DFT results

* fluorite TiO2 (#225): GGA-PBEsol incompressibility 271 GPa; vs measured: TiO2 (rutile, P42/mnm): bulk modulus 222 GPa (K' fixed at 4, high-pressure X-ray diffraction)
* TiCoAg2 (#99): PET-OMat-S (machine-learned potential) incompressibility 106 GPa
* TiNbMo2 (#225): r²SCAN incompressibility 201 GPa
* Sc3TiN4 (#221): PET-OMAD-S (machine-learned potential) incompressibility 234 GPa
* HfTaC2 (P4/nmm): GGA-PBEsol incompressibility 295 GPa
* Li2AgSn (F-43m): GGA-PBEsol incompressibility 56 GPa
* GaAl3N4 (#121): GGA-PBEsol incompressibility 198 GPa
* MgNiP (F-43m): GGA-PBEsol incompressibility 117 GPa
* HfSnSe4 (#82): PET-OMAD-S (machine-learned potential) incompressibility 13 GPa
* TiAgAl2 (#123): GGA-PBEsol incompressibility 118 GPa
* Y3LuPt4Sb4 (P-43m): GGA-PBEsol incompressibility 112 GPa
* B2PSb (#160), (0001) in-plane biaxial strain of +1%: GGA-PBEsol incompressibility 120 GPa
* InB3N4 (P-43m): GFN1-xTB (tight binding) incompressibility 249 GPa
* Rb4BrF3 (#221): PET-OMAD-S (machine-learned potential) incompressibility 23 GPa
* rock-salt CaSe: GGA-PBEsol incompressibility 52 GPa; vs measured: bulk modulus 51 GPa
* HfRuPtSi2 (I-4m2): PET-OMAD-S (machine-learned potential) incompressibility 200 GPa
* HfNbCSi (#123): PET-OMat-S (machine-learned potential) incompressibility 159 GPa
* InAl3N2As2 (#115): PET-OMAD-S (machine-learned potential) incompressibility 108 GPa
* GaAlP2 (#115): GGA-PBEsol incompressibility 86 GPa
* LiAlTe2 (#122): GGA-PBEsol incompressibility 30 GPa
* breithauptite (NiSb): AM05 incompressibility 129 GPa
* VNbC (#119): PET-MAD-S 1.6 (machine-learned potential) incompressibility 185 GPa
* ScInN2 (#156): GGA-PBEsol incompressibility 140 GPa
* AlBN2 (R3m), +1.5% biaxial strain in the (0001) plane: GGA-PBEsol incompressibility 232 GPa